Calculations on BaInP (Pnma) with DFT (LDA) (remark: doubtful: it includes the strain energy of another functional's geometry) yield a formation energy per atom of -0.84 eV/atom.
With SevenNet-0 (machine-learned potential), we obtain for a neutral Al vacancy (site 2 of 2) in Al$_{2}$Ga$_{6}$NP$_{7}$ (Cm) (48-atom cell, from the pure elements) a formation enthalpy of 3.36 eV.
Calculations on the Fe$_{2}$MnNi$_{3}$(100) surface (P4/nmm) (3.5 Å film) with PET-OMat-S (machine-learned potential) yield a γ$_{surf}$ of 2.23 J/m2.
With DFT-PBEsol, we obtain for the ordered Ba$_{2}$As$_{0.5}$P$_{0.5}$(101) surface (P4/mmm) (4.4 Å film) a work function Φ of 2.06 eV.
Calculations on a neutral As vacancy in Ga6N2P3As (P3m1) (48-atom cell, from the pure elements) with PBEsol+D3(BJ) (remark: doubtful: it includes the strain energy of another functional's geometry) yield a formation enthalpy of 2.12 eV.
Calculations on Al$_{4}$IrNi$_{2}$Pt (I4mm) with OFR2 (remark: doubtful: it includes the strain energy of another functional's geometry) yield a formation energy per atom of -0.79 eV/atom.
With DFT-PBEsol, we obtain for a neutral O vacancy (site 2 of 2) in Na$_{5}$NpO$_{6}$ (C2/m) (36-atom cell, from the pure elements) a formation enthalpy of 3.28 eV.
With DFT-HSE06, we obtain for IrRhSn (Pnma) a formation energy per atom of -0.32 eV/atom.
With DFT-PBEsol, we obtain for BiFe$_{2}$O$_{8}$Sb (Immm) (remark: not the ground state) a density of states within about 0.4 eV of the Fermi energy of 0.460 states/eV per atom, a spin polarization near the Fermi level of -45.04 % and a maximum atom-resolved spin moment of 1.960 μB.
With DFT-r2SCAN, we obtain for Mg2Ir5AlB2 (P4/mbm) a lattice constant a of 9.385 Å and a c-axis lattice parameter of 2.921 Å.
Calculations on a two-dimensional structure of HfPtSe$_{6}$Sn (Cm) (2 layers) with r²SCAN+D3(BJ)-ATM yield an IP of 5.90 eV.
Calculations on the ordered Sr$_{0.5}$Ca$_{1.5}$Ge(110) surface (Pmc2$_{1}$) (12.8 Å film) with optPBE-vdW (remark: doubtful: it includes the strain energy of another functional's geometry) yield a γ$_{surf}$ of 0.78 J/m2.
With DFT (LDA), we obtain for a two-dimensional structure of ClHOTh (R$\bar{3}$m) (1 layer) (remark: doubtful: it includes the strain energy of another functional's geometry) a formation energy per atom of -2.60 eV/atom.
Calculations on B substituting for Al in Zr5AlSn3 (P63/mcm) (1 in 4) with DFT-HSE06 yield a ΔE$_{sub}$ of -0.37 eV.
Calculations on a neutral Ga vacancy (site 4 of 4) in ordered GaSe$_{0.75}$S$_{0.25}$ (Pmn2$_{1}$) (32-atom cell, from the pure elements) with PBEsol+D3(BJ) (remark: doubtful: it includes the strain energy of another functional's geometry) yield a formation enthalpy of 2.65 eV.
With DFT-r2SCAN, we obtain for AlSr$_{2}$Te$_{4}$ (P2$_{1}$/m) a mean atomic volume of 34.2 Å^3/atom.